Simulation summary

trigonal V$_{6}$N in No. 162 (on the lattice of Mn6N) was studied in HSE06, where its calculated bandgap energy equals 0.00 eV. TiZrTaSe6 in P3m1 was studied in HSE06, where its calculated bandgap energy equals 0.00 eV. orthorhombic Ba$_{2}$CuPd$_{3}$Zn$_{4}$ in No. 21 was studied in r²SCAN, where its calculated bandgap energy equals 0.00 eV. rhombohedral Ge$_{2}$SiC in No. 160 was studied in r2SCAN+SOC, where its calculated bandgap energy equals 0.00 eV. Within r²SCAN, TiNiGe half-Heusler (+2.4% uniaxial strain along [111], other dimensions held) is found to have a calculated bandgap energy of 0.67 eV. Within HSE06, tetragonal TaWB in No. 127 is found to have a calculated bandgap energy of 0.00 eV. tetragonal In$_{4}$AlP$_{3}$As$_{2}$ in No. 119 (on the lattice of In4AlP3Sb2) was studied in WC, where its calculated bandgap energy equals 0.00 eV. orthorhombic PSF$_{3}$ in No. 31 was studied in HSE06+D3, where its calculated bandgap energy equals 6.04 eV.